Fe2Ni3Ag (space group P4/mmm)
functional: DFT (PBEsol)
mass per unit volume: 9.346 g/cc
average nearest-neighbour interatomic distance: 2.470 Å
a-axis lattice constant: 2.562 Å
cell parameter along the c axis: 10.71 Å
average Ag-site bond length (12 nearest neighbors): 2.661 Å

Ga2AsN (space group Pmc21)
functional: DFT (PBEsol)
mass per unit volume: 5.811 g/cc
average nearest-neighbour interatomic distance: 2.096 Å
mean nearest-neighbour (NN) distance of nitrogen for a coordination number of 4: 2.012 Å
mean nearest-neighbour (NN) distance of arsenic for a coordination number of 4: 2.411 Å

MgAl$_{2}$SeS$_{3}$ (space group No. 8)
functional: r2SCAN meta-GGA
mass per unit volume: 2.650 g/cc
average nearest-neighbour interatomic distance: 2.314 Å
a-axis lattice constant: 7.381 Å
length of lattice vector b: 7.464 Å
cell parameter along the c axis: 5.767 Å
interaxial angle β in the conventional cell: 91.19 deg

TaTiVCu intermetallic (space group No. 40)
functional: r2SCAN meta-GGA
mass per unit volume: 9.581 g/cc
average nearest-neighbour interatomic distance: 2.514 Å
a-axis lattice constant: 4.857 Å
length of lattice vector b: 7.015 Å
cell parameter along the c axis: 6.985 Å
mean nearest-neighbour (NN) distance of titanium for a coordination number of 14: 2.859 Å

Li2Al (space group Cmcm)
functional: DFT (PBEsol)
mass per unit volume: 1.401 g/cc
average nearest-neighbour interatomic distance: 2.692 Å
a-axis lattice constant: 4.576 Å
length of lattice vector b: 9.532 Å
cell parameter along the c axis: 4.442 Å
average Al-site bond length (14 nearest neighbors): 2.932 Å

Co$_{5}$PtCu$_{6}$ intermetallic (space group No. 189)
functional: DFT (PBEsol)
mass per unit volume: 10.63 g/cc
average nearest-neighbour interatomic distance: 2.493 Å
a-axis lattice constant: 4.334 Å
cell parameter along the c axis: 8.367 Å
mean nearest-neighbour (NN) distance of cobalt for a coordination number of 12: 2.517 Å
mean nearest-neighbour (NN) distance of platinum for a coordination number of 12: 2.545 Å

CoSn intermetallic (space group No. 63)
functional: r2SCAN meta-GGA
mass per unit volume: 8.833 g/cc
average nearest-neighbour interatomic distance: 2.576 Å
a-axis lattice constant: 3.851 Å
length of lattice vector b: 6.677 Å
cell parameter along the c axis: 5.195 Å
average Sn-site bond length (10 nearest neighbors): 2.913 Å

MgZnSe$_{2}$ (magnesium zinc selenide) (space group No. 115), superlattice, 4/4 stacking
functional: r2SCAN meta-GGA
mass per unit volume: 4.215 g/cc
average nearest-neighbour interatomic distance: 2.507 Å
a-axis lattice constant: 4.090 Å
cell parameter along the c axis: 23.32 Å
mean nearest-neighbour (NN) distance of zinc for a coordination number of 4: 2.469 Å
mean nearest-neighbour (NN) distance of magnesium for a coordination number of 4: 2.556 Å

Fr$_{2}$CsRbPt$_{2}$H$_{4}$ (space group No. 38)
functional: HSE06 hybrid DFT
mass per unit volume: 6.485 g/cc
average nearest-neighbour interatomic distance: 2.270 Å
a-axis lattice constant: 6.356 Å
length of lattice vector b: 6.358 Å
cell parameter along the c axis: 13.41 Å
mean nearest-neighbour (NN) distance of francium for a coordination number of 5: 3.184 Å

Sn$_{2}$PAs (space group No. 160)
functional: r2SCAN meta-GGA
mass per unit volume: 4.308 g/cc
average nearest-neighbour interatomic distance: 2.573 Å
a-axis lattice constant: 4.023 Å
cell parameter along the c axis: 28.33 Å
average Sn-site bond length (4 nearest neighbors): 2.793 Å

NaCl-type strontium selenide, (001)-plane biaxial strain: -3.6%
functional: r2SCAN meta-GGA
mass per unit volume: 4.761 g/cc
average nearest-neighbour interatomic distance: 3.026 Å
distance from selenium to the closest atom in its first coordination shell: 3.026 Å
first-shell Se bond distance (max.): 3.173 Å
strain perpendicular to the (001) plane: 1.099 %
experimental value: unstrained SrSe (Fm-3m): density 4.54 g/cm³

NbW (space group Fd-3m), -2% uniaxial strain along [001]
functional: r2SCAN meta-GGA
mass per unit volume: 13.83 g/cc
average nearest-neighbour interatomic distance: 2.785 Å
distance from tungsten to the closest atom in its first coordination shell: 2.785 Å
first-shell W bond distance (max.): 2.785 Å
average lateral strain: 0.627 %

YAgSe2 (space group P3m1)
functional: r2SCAN meta-GGA
mass per unit volume: 5.579 g/cc
average nearest-neighbour interatomic distance: 2.679 Å
a-axis lattice constant: 4.195 Å
cell parameter along the c axis: 6.927 Å
mean nearest-neighbour (NN) distance of selenium for a coordination number of 4: 2.769 Å
experimental value: YAgSe2 (orthorhombic, AgErSe2 type, P212121): density 5.79 g/cm³ (X-ray density)

CaCe2ZrO6 (space group R-3)
functional: DFT (PBEsol)
mass per unit volume: 5.771 g/cc
average nearest-neighbour interatomic distance: 2.164 Å
a-axis lattice constant: 5.933 Å
cell parameter along the c axis: 14.37 Å
average Ce-site bond length (3 nearest neighbors): 2.292 Å

Cu3Au-type NbIr$_{3}$, (001)-plane biaxial strain: +0.75%
functional: r2SCAN meta-GGA
mass per unit volume: 18.59 g/cc
average nearest-neighbour interatomic distance: 2.760 Å
distance from iridium to the closest atom in its first coordination shell: 2.760 Å
first-shell Ir bond distance (max.): 2.778 Å
strain perpendicular to the (001) plane: -0.590 %
experimental value: unstrained NbIr3 (L12, Pm-3m): density 18.8 g/cm³

Hf$_{2}$ZrNbN$_{4}$ (hafnium zirconium niobium nitride) (space group No. 99)
functional: DFT (PBEsol)
mass per unit volume: 10.98 g/cc
average nearest-neighbour interatomic distance: 2.215 Å
a-axis lattice constant: 3.169 Å
cell parameter along the c axis: 8.994 Å
average Nb-site bond length (6 nearest neighbors): 2.247 Å